We ran r2SCAN+SOC on the Zn_Al defect in Co₃PtAl₄ in P4/mmm (1 in 16) and found that its D(E) averaged from about 0.4 eV below to about 0.4 eV above E_F is 0.456 states/eV per atom.